orthorhombic In₂Te₃ (No. 44) / r2SCAN+rVV10 / average second-order on-site IFC of In atoms 113 N/m / average second-order on-site IFC of Te atoms 93 N/m
orthorhombic Ti₂S (No. 58) / r2SCAN meta-GGA / average second-order on-site IFC of Ti atoms 176 N/m / average second-order on-site IFC of S atoms 196 N/m
orthorhombic Cs₂SO₄ (No. 62) / r2SCAN meta-GGA / average second-order on-site IFC of Cs atoms 36 N/m / average second-order on-site IFC of S atoms 1201 N/m / average second-order on-site IFC of O atoms 332 N/m
CsLuCdTe3 (Cmcm) / r2SCAN+rVV10 / average second-order on-site IFC of Cs atoms 24 N/m / average second-order on-site IFC of Lu atoms 84 N/m / average second-order on-site IFC of Cd atoms 87 N/m / average second-order on-site IFC of Te atoms 84 N/m
tetragonal Zr₂FePtSb₂ (No. 122) / r2SCAN meta-GGA / average second-order on-site IFC of Zr atoms 193 N/m / average second-order on-site IFC of Fe atoms 172 N/m / average second-order on-site IFC of Pt atoms 184 N/m / average second-order on-site IFC of Sb atoms 181 N/m
pyrochlore Tm₂Ru₂O₇ / r2SCAN meta-GGA / average second-order on-site IFC of Tm atoms 191 N/m / average second-order on-site IFC of Ru atoms 463 N/m / average second-order on-site IFC of O atoms 212 N/m
monoclinic Er₂Si₂O₇ (No. 14) / r2SCAN meta-GGA / average second-order on-site IFC of Er atoms 262 N/m / average second-order on-site IFC of Si atoms 730 N/m / average second-order on-site IFC of O atoms 308 N/m
monoclinic Ca₂GaGeN (No. 11) / r2SCAN meta-GGA / average second-order on-site IFC of Ca atoms 86 N/m / average second-order on-site IFC of Ga atoms 193 N/m / average second-order on-site IFC of Ge atoms 119 N/m / average second-order on-site IFC of N atoms 153 N/m
TbO(OH) (P21/m) / r2SCAN meta-GGA / average second-order on-site IFC of Tb atoms 260 N/m / average second-order on-site IFC of O atoms 270 N/m / average second-order on-site IFC of H atoms 284 N/m
MgIrF6 (P312) / r2SCAN meta-GGA / average second-order on-site IFC of Mg atoms 157 N/m / average second-order on-site IFC of Ir atoms 806 N/m / average second-order on-site IFC of F atoms 143 N/m
cubic Sc₂Ir (No. 227) / r2SCAN meta-GGA / average second-order on-site IFC of Sc atoms 112 N/m / average second-order on-site IFC of Ir atoms 97 N/m
Ag2ZnGeTe4 (I-4) / r2SCAN+rVV10 / average second-order on-site IFC of Ag atoms 54 N/m / average second-order on-site IFC of Zn atoms 85 N/m / average second-order on-site IFC of Ge atoms 155 N/m / average second-order on-site IFC of Te atoms 116 N/m
monoclinic Sr₂GdBiO₆ (No. 14) / r2SCAN meta-GGA / average second-order on-site IFC of Sr atoms 103 N/m / average second-order on-site IFC of Gd atoms 236 N/m / average second-order on-site IFC of Bi atoms 475 N/m / average second-order on-site IFC of O atoms 146 N/m
M-LiTa₃O₈ / r2SCAN meta-GGA / average second-order on-site IFC of Li atoms 33 N/m / average second-order on-site IFC of Ta atoms 526 N/m / average second-order on-site IFC of O atoms 244 N/m
rhombohedral perovskite CsGeCl₃ / r2SCAN+rVV10 / average second-order on-site IFC of Cs atoms 15 N/m / average second-order on-site IFC of Ge atoms 114 N/m / average second-order on-site IFC of Cl atoms 47 N/m
Y5Mo2O12 (Pmn21) / r2SCAN+U / average second-order on-site IFC of Y atoms 223 N/m / average second-order on-site IFC of Mo atoms 486 N/m / average second-order on-site IFC of O atoms 193 N/m